First-principles data

When Sn4S6SeTe (R3m) is calculated with DFT (r2SCAN), the effective mass of electrons is 0.39 mₑ.

We ran DFT-PBEsol on ordered Ba₀.₅Sr₀.₂₅Ca₀.₂₅O₂ (Immm) and found that its effective mass of electrons is 0.66 mₑ.